Calculated properties

formula & case & theory & remark & Sn 3d5/2 core-level shift vs. Sn bonded to 4 N in gas-phase tetrakis(dimethylamido)tin [eV] \\
\hline
hydroxylated wurtzite ZnO(10-10), with 3.0 terminal OH, 3.0 bridging OH and 3.0 H2O per nm² & Sn atom (in C6H18N3Sn; bonded to 3 N, and to 2 O of the surface) of the adsorbed product of the step O-H* + Sn(NMe2)4 → O-Sn(NMe2)3* + HNMe2, coverage 0.75 per nm² & HSE06 ΔSCF on r2SCAN+rVV10 geometries & not checked against measurements; the product may have lower forms & -0.37 \\